Simulation summary

crystal	symmetry	system	method	distance from the Ru atom to its nearest neighbour, Al (charge +2) [Å]	distance from the Ru atom to its nearest neighbour, Ga (charge +1) [Å]
CuAu-ordered GaAlAs2	P-4m2	interstitial Ru, an ordered alloy	HSE06	2.60	2.57